[harmonic transition-state theory on optB88-vdW//rev-vdW-DF2] the reaction CCHCCHO* → CCHCCO* + H* on Ru(10-15) (remark: the same calculation in rev-vdW-DF2 missed its lab check on barriers): log10 of the forward rate constant in s⁻¹ (200 °C) = 2.6, log10 of the forward rate constant in s⁻¹ (300 °C) = 4.4, log10 of the forward rate constant in s⁻¹ (400 °C) = 5.7, log10 of the backward rate constant in s⁻¹ (300 °C, per site at unit coverages) = 4.4